InGaZnO4 (R3m) with Ti on 4% of the Zn sites (4.9×10²⁰ cm⁻³), crystal with Ga and Zn in separate layers, periodic array of neutral dopants, at the undoped r2SCAN lattice, no spin-orbit coupling / LAK on r2SCAN geometries (remark: the same calculation in HSE06 missed its lab check) / calculated energy gap change due to doping, between the band edges of host character 0.009 eV
carbon-doped P6₃mc AlN with 1.39% substitution on the aluminum sublattice (6.7×10²⁰ dopant atoms/cm³), periodic array of neutral dopants, at the undoped r2SCAN lattice, site symmetry m, no spin-orbit coupling / TASK on r2SCAN geometries (remark: not checked against measurements; another form is close in energy, and other methods may prefer it; other states lie between the host-like edges) / calculated energy gap change due to doping, between the band edges of host character -0.192 eV